BMe3 adsorbed on α-cristobalite SiO2(101) with 2.4 OSiMe3 and 2.4 OH per nm², molecular adsorption, coverage 0.61 nm⁻² by HSE06-D3//r2SCAN+rVV10 (remark: not checked against measurements; one of several forms of this termination) → adsorption energy (negative if bound) -0.45 eV